Calculated properties

[HSE06 + Boltzmann transport with a constant mean free path] Ca2In (Pnma), r2SCAN structure, axes b < a < c (remark: the same calculation in r2SCAN missed its lab check): effective carrier density derived from the magnitude of the averaged Hall coefficient at 295 K = 2.03 ×10²² cm⁻³, Hall mobility per nm of mean free path at 295 K = 0.724 cm² V⁻¹ s⁻¹
[PBEsol + Boltzmann transport with a constant mean free path] Rh3InPbS2 (R-3m), r2SCAN structure (remark: the same calculation in r2SCAN missed its lab check; so anisotropic that a polycrystal's value can lie far from the mean): effective carrier density derived from the magnitude of the averaged Hall coefficient at 295 K = 0.707 ×10²² cm⁻³, Hall mobility per nm of mean free path at 295 K = 1.97 cm² V⁻¹ s⁻¹
[HSE06 + Boltzmann transport with a constant mean free path] dihafnium sulfide (P63/mmc), r2SCAN-optimized geometry (remark: the same calculation in r2SCAN missed its lab check): effective carrier density derived from the magnitude of the averaged Hall coefficient at 295 K = 0.643 ×10²² cm⁻³, Hall mobility per nm of mean free path at 295 K = 3.59 cm² V⁻¹ s⁻¹
[r²SCAN with spin–orbit coupling + Boltzmann transport with a constant mean free path] HfNi4As2 (P42/mnm), r2SCAN structure (remark: the same calculation in r2SCAN missed its lab check): effective carrier density derived from the magnitude of the averaged Hall coefficient at 295 K = 17.9 ×10²² cm⁻³, Hall mobility per nm of mean free path at 295 K = 0.278 cm² V⁻¹ s⁻¹
[r²SCAN with spin–orbit coupling + Boltzmann transport with a constant mean free path] Lu1 Ni1 P1 (P63/mmc), r2SCAN-optimized geometry (remark: the same calculation in r2SCAN missed its lab check): effective carrier density derived from the magnitude of the averaged Hall coefficient at 295 K = 4.67 ×10²² cm⁻³, Hall mobility per nm of mean free path at 295 K = 0.800 cm² V⁻¹ s⁻¹
[r²SCAN + Boltzmann transport with a constant mean free path] N1 V3 Zn2 (P4132), r2SCAN-optimized geometry (remark: this method missed its lab check): effective carrier density derived from the magnitude of the averaged Hall coefficient at 295 K = 0.299 ×10²² cm⁻³, Hall mobility per nm of mean free path at 295 K = 4.67 cm² V⁻¹ s⁻¹
[r²SCAN + Boltzmann transport with a constant mean free path] potarite (PdHg) (P4/mmm), r2SCAN structure (remark: this method missed its lab check; the bands' parts of the mean Hall coefficient nearly cancel, so unequal scattering could change even its sign): effective carrier density derived from the magnitude of the averaged Hall coefficient at 295 K = 35.1 ×10²² cm⁻³, Hall mobility per nm of mean free path at 295 K = 0.142 cm² V⁻¹ s⁻¹
[LAK + Boltzmann transport with a constant mean free path] Ba1 Ir2 P2 (I4/mmm), r2SCAN-optimized geometry (remark: the same calculation in r2SCAN missed its lab check): effective carrier density derived from the magnitude of the averaged Hall coefficient at 295 K = 8.13 ×10²² cm⁻³, Hall mobility per nm of mean free path at 295 K = 0.510 cm² V⁻¹ s⁻¹
[PBEsol + Boltzmann transport with a constant mean free path] Nb2CS MAX phase, r2SCAN-optimized geometry (remark: the same calculation in r2SCAN missed its lab check; so anisotropic that a polycrystal's value can lie far from the mean): effective carrier density derived from the magnitude of the averaged Hall coefficient at 295 K = 19.5 ×10²² cm⁻³, Hall mobility per nm of mean free path at 295 K = 0.279 cm² V⁻¹ s⁻¹
[r²SCAN + Boltzmann transport with a constant mean free path] Lu2 Ni1 Sn6 (Cmmm), DFT-r2SCAN optimised structure, a_0 < c_0 < b_0 (remark: this method missed its lab check; so anisotropic that a polycrystal's value can lie far from the mean): effective carrier density derived from the magnitude of the averaged Hall coefficient at 295 K = 1.65 ×10²² cm⁻³, Hall mobility per nm of mean free path at 295 K = 2.02 cm² V⁻¹ s⁻¹
[PBEsol + Boltzmann transport with a constant mean free path] orthorhombic PdSn, structure optimized with r2SCAN, axes chosen so that c > a > b (remark: the same calculation in r2SCAN missed its lab check): effective carrier density derived from the magnitude of the averaged Hall coefficient at 295 K = 4.14 ×10²² cm⁻³, Hall mobility per nm of mean free path at 295 K = 0.895 cm² V⁻¹ s⁻¹
[r²SCAN with spin–orbit coupling + Boltzmann transport with a constant mean free path] L21 Au2ZrIn, r2SCAN-optimized geometry (remark: the same calculation in r2SCAN missed its lab check): effective carrier density derived from the magnitude of the averaged Hall coefficient at 295 K = 1.37 ×10²² cm⁻³, Hall mobility per nm of mean free path at 295 K = 3.11 cm² V⁻¹ s⁻¹
[r²SCAN + Boltzmann transport with a constant mean free path] Al4 Ba7 Ge9 (Fmm2), after r2SCAN structural relaxation, unit cell with c < a < b (remark: this method missed its lab check; the bands' parts of the mean Hall coefficient nearly cancel, so unequal scattering could change even its sign; so anisotropic that a polycrystal's value can lie far from the mean): effective carrier density derived from the magnitude of the averaged Hall coefficient at 295 K = 1.47 ×10²² cm⁻³, Hall mobility per nm of mean free path at 295 K = 0.682 cm² V⁻¹ s⁻¹
[r²SCAN + Boltzmann transport with a constant mean free path] ε-dititanium nitride (P42/mnm), r2SCAN-optimized geometry (remark: this method missed its lab check; so anisotropic that a polycrystal's value can lie far from the mean): effective carrier density derived from the magnitude of the averaged Hall coefficient at 295 K = 2.70 ×10²² cm⁻³, Hall mobility per nm of mean free path at 295 K = 1.79 cm² V⁻¹ s⁻¹
[r²SCAN with spin–orbit coupling + Boltzmann transport with a constant mean free path] Ga5 Pd1 (I4/mcm), r2SCAN-optimized geometry (remark: the same calculation in r2SCAN missed its lab check; so anisotropic that a polycrystal's value can lie far from the mean): effective carrier density derived from the magnitude of the averaged Hall coefficient at 295 K = 2.45 ×10²² cm⁻³, Hall mobility per nm of mean free path at 295 K = 1.35 cm² V⁻¹ s⁻¹
[HSE06 + Boltzmann transport with a constant mean free path] TlMo6Se8 (R-3), r2SCAN structure (remark: the same calculation in r2SCAN missed its lab check): effective carrier density derived from the magnitude of the averaged Hall coefficient at 295 K = 1.00 ×10²² cm⁻³, Hall mobility per nm of mean free path at 295 K = 1.21 cm² V⁻¹ s⁻¹
[r²SCAN + Boltzmann transport with a constant mean free path] Au2 Sn2 Sr1 (P4/nmm), r2SCAN-optimized geometry (remark: this method missed its lab check): effective carrier density derived from the magnitude of the averaged Hall coefficient at 295 K = 2.23 ×10²² cm⁻³, Hall mobility per nm of mean free path at 295 K = 1.78 cm² V⁻¹ s⁻¹
[r²SCAN with spin–orbit coupling + Boltzmann transport with a constant mean free path] Au3 Hf1 (Pmmn), DFT-r2SCAN optimised structure, a_0 < c_0 < b_0 (remark: the same calculation in r2SCAN missed its lab check; so anisotropic that a polycrystal's value can lie far from the mean): effective carrier density derived from the magnitude of the averaged Hall coefficient at 295 K = 17.0 ×10²² cm⁻³, Hall mobility per nm of mean free path at 295 K = 0.246 cm² V⁻¹ s⁻¹
[r²SCAN + Boltzmann transport with a constant mean free path] Hf1 Ir1 Sn1 (P-62m), r2SCAN-optimized geometry (remark: this method missed its lab check; so anisotropic that a polycrystal's value can lie far from the mean; numerically unsure, as it hardly conducts in one direction): effective carrier density derived from the magnitude of the averaged Hall coefficient at 295 K = 0.148 ×10²² cm⁻³
[r²SCAN + Boltzmann transport with a constant mean free path] Ge6 Rh7 Sc4 (Im-3m), r2SCAN-optimized geometry (remark: this method missed its lab check): effective carrier density derived from the magnitude of the averaged Hall coefficient at 295 K = 1.31 ×10²² cm⁻³, Hall mobility per nm of mean free path at 295 K = 2.25 cm² V⁻¹ s⁻¹
[r²SCAN with spin–orbit coupling + Boltzmann transport with a constant mean free path] Sb3 Se1 Zr5 (P63/mcm), r2SCAN-optimized geometry (remark: the same calculation in r2SCAN missed its lab check): effective carrier density derived from the magnitude of the averaged Hall coefficient at 295 K = 2.82 ×10²² cm⁻³, Hall mobility per nm of mean free path at 295 K = 1.03 cm² V⁻¹ s⁻¹
[r²SCAN with spin–orbit coupling + Boltzmann transport with a constant mean free path] D019 Mg0.25Cd0.75, r2SCAN-optimized geometry (remark: the same calculation in r2SCAN missed its lab check): effective carrier density derived from the magnitude of the averaged Hall coefficient at 295 K = 4.99 ×10²² cm⁻³, Hall mobility per nm of mean free path at 295 K = 0.963 cm² V⁻¹ s⁻¹
[r²SCAN with spin–orbit coupling + Boltzmann transport with a constant mean free path] Ca3Hg2 (P4/mbm), r2SCAN structure (remark: the same calculation in r2SCAN missed its lab check): effective carrier density derived from the magnitude of the averaged Hall coefficient at 295 K = 3.76 ×10²² cm⁻³, Hall mobility per nm of mean free path at 295 K = 0.774 cm² V⁻¹ s⁻¹
[HSE06 + Boltzmann transport with a constant mean free path] B4 Os1 Y1 (Pbam), after r2SCAN structural relaxation, unit cell with c < a < b (remark: the same calculation in r2SCAN missed its lab check): effective carrier density derived from the magnitude of the averaged Hall coefficient at 295 K = 0.647 ×10²² cm⁻³, Hall mobility per nm of mean free path at 295 K = 2.84 cm² V⁻¹ s⁻¹